Calculated properties

Calculations on NaLaAsI (P4/mmm) with GGA-PBEsol (remark: doubtful: the gap is so narrow that the bands may be inverted) yield a conduction-band effective mass of 0.12 m0.
With GGA-PBE, we obtain for SnSi3O8 (R3m) a conduction-band effective mass of 0.75 m0.
Calculations on LuGa3O6 (R3) with r²SCAN yield a conduction-band effective mass of 0.29 m0.
Calculations on InAl$_{2}$BN$_{4}$ (Pm) with GGA-PBEsol yield a conduction-band effective mass of 0.29 m0.
With GGA-PBEsol, we obtain for scandium niobium oxide (ScNbO$_{4}$) (P$\bar{4}$m2) (remark: doubtful) a conduction-band effective mass of 0.59 m0.
With r²SCAN+D3(BJ), we obtain for ordered InP$_{0.5}$As$_{0.5}$ (R3m) a conduction-band effective mass of 0.04 m0.
With LDA, we obtain for ordered Ba0.5Sr0.5HfO3 (Amm2) (-1% (001) biaxial strain) a conduction-band effective mass of 0.44 m0.
Calculations on lead tin zirconium oxide (PbSnZr$_{2}$O$_{6}$) (P4/mmm) with GGA-PBEsol (remark: doubtful) yield a conduction-band effective mass of 0.26 m0.
Calculations on Ge$_{2}$Bi$_{2}$Te$_{5}$ (Cm) with RPBE (remark: doubtful: the gap is so narrow that the bands may be inverted) yield a conduction-band effective mass of 0.10 m0.
Calculations on scandium selenide (Sc$_{2}$Se$_{3}$) (Pnma) with GGA-PBE (remark: doubtful: the gap is so narrow that the bands may be inverted) yield a conduction-band effective mass of 0.66 m0.
Calculations on Ge2ZrSiO6 (P4/mmm) (on the lattice of Ge2ZrTiO6) with GGA-PBEsol yield a conduction-band effective mass of 0.24 m0.
With PBE+D3(BJ), we obtain for alpha-BeCl$_{2}$ a conduction-band effective mass of 0.66 m0.